Q: What does r2SCAN+SOC give for holes in OPSbSr4 in I4mm, No. 107?
A: The thermopower at 300 K for a doping level of 1e+18 cm⁻³ is 486 uV/K, the thermopower at 300 K for a doping level of 1e+19 cm⁻³ is 289 uV/K, the thermopower at 300 K for a doping level of 1e+20 cm⁻³ is 109 uV/K and the thermopower at 300 K for a doping level of 1e+21 cm⁻³ is 37 uV/K.

Q: What does r2SCAN+SOC give for electrons in AgRhS2 in R-3m (remark: The undoped crystal's own electrons and holes change the coefficient by 10 μV/K or more up to 10¹⁸ per cm³ at 900 K, and the second set's often at heavier doping and lower temperature too. Those values hang on the gap, and on giving electrons and holes the same relaxation time. r2SCAN usually makes a gap too narrow. HSE06 gives these bands a gap of 1.64 eV)?
A: The thermopower at 300 K for a doping level of 1e+18 cm⁻³ is -503 uV/K, the thermopower at 300 K for a doping level of 1e+19 cm⁻³ is -308 uV/K, the thermopower at 300 K for a doping level of 1e+20 cm⁻³ is -132 uV/K and the thermopower at 300 K for a doping level of 1e+21 cm⁻³ is -37 uV/K.

Q: What does r2SCAN+SOC give for conduction-band electrons in Ba2Bi2O5 (barium bismuth oxide) in P4/mmm, No. 123 (remark: The undoped crystal's own electrons and holes change the coefficient by 10 μV/K or more up to 10²⁰ per cm³ at 300 K, up to 10²⁰ at 600 K and up to 10²¹ at 900 K, and the second set's often at heavier doping and lower temperature too. Those values hang on the overlap, and on giving electrons and holes the same relaxation time. r2SCAN can close a real gap. HSE06 gives these bands no gap)?
A: The thermopower at 300 K for a doping level of 1e+18 cm⁻³ is -14 uV/K, the thermopower at 300 K for a doping level of 1e+19 cm⁻³ is -14 uV/K, the thermopower at 300 K for a doping level of 1e+20 cm⁻³ is -15 uV/K and the thermopower at 300 K for a doping level of 1e+21 cm⁻³ is -18 uV/K.

Task: estimate the r2SCAN+SOC result for holes in O11Sr3Te4 in P-1, No. 2 (remark: The holes are so heavy that they may hop rather than move in bands, which the calculation assumes).
Answer: thermopower at 300 K for a doping level of 1e+18 cm⁻³ 717 uV/K, thermopower at 300 K for a doping level of 1e+19 cm⁻³ 518 uV/K, thermopower at 300 K for a doping level of 1e+20 cm⁻³ 322 uV/K and thermopower at 300 K for a doping level of 1e+21 cm⁻³ 135 uV/K